PBEsol run on AuAg₉InSn (P4mm), +2% uniaxial strain along [001], other dimensions held finished: average DOS within approximately ±0.4 eV of the Fermi level = 0.292 states/eV per atom, E(ε) − E(0) = 2.754 meV per atom, σ (uniaxial, tension positive) = 2.382 GPa
r²SCAN run on Ti₅SnN₆ (C2/m), +4.5% biaxial strain in the (001) plane finished: average DOS within approximately ±0.4 eV of the Fermi level = 0.542 states/eV per atom
r²SCAN run on BiNbAs₂I₂ (Imm2) (remark: doubtful: the average over energy may be far from the value at the Fermi level itself, and can even change the other way) finished: average DOS within approximately ±0.4 eV of the Fermi level = 0.262 states/eV per atom
rev-vdW-DF2 run on ordered Sn₀.₅Ge₀.₅Te₂ (Cmc2₁), +1.5% biaxial strain in the (010) plane finished: average DOS within approximately ±0.4 eV of the Fermi level = 0.460 states/eV per atom